{"formula": "Zr3C", "sg": "R-3c, no. 167", "xc": "DFT (PBEsol)", "bulk modulus B [GPa]": 130}
{"formula": "W3MoSe8", "sg": "Pmm2", "case": "-1% biaxial strain in the (010) plane", "xc": "PBE+D3(BJ)", "cell volume per atom [Å3/atom]": 19.5}